With r2SCAN, we obtain for C1 Ge1 O6 Si1 [P2] (remark: doubtful: it includes the strain energy of another functional's geometry) an alloy formation enthalpy from the C222 parent compounds Si$_2$GeO$_6$ and GeC$_2$O$_6$ of -27.32 meV per atom.